Q: What does rev-vdW-DF2 give for scission of surface-bound CH3OH into surface-bound CH3 and OH on Mo(111)?
A: The dTS(C-O), breaking bond is 1.85 Å, the ν‡ (magnitude of the imaginary frequency, fixed slab) is 521 1/cm, the q_Bader(ads) at the TS is -0.41 e and the zero-point energy contribution to the forward activation barrier is -0.14 eV.

Q: What does rev-vdW-DF2 give for the dissociation of adsorbed CO2 into adsorbed CO and O on Ru(10-11)?
A: The dTS(C-O), breaking bond is 1.68 Å, the ν‡ (magnitude of the imaginary frequency, fixed slab) is 421 1/cm, the q_Bader(ads) at the TS is -0.94 e and the zero-point energy contribution to the forward activation barrier is -0.04 eV.

Q: What does rev-vdW-DF2 give for the dissociation of adsorbed CH3C(CH)NC(CH3)(O)O into adsorbed CH3C(CH)NC(CH3)O and O on Cu(111)?
A: The dTS(C-O), breaking bond is 1.75 Å, the ν‡ (magnitude of the imaginary frequency, fixed slab) is 412 1/cm, the q_Bader(ads) at the TS is -1.68 e and the zero-point energy contribution to the forward activation barrier is -0.03 eV.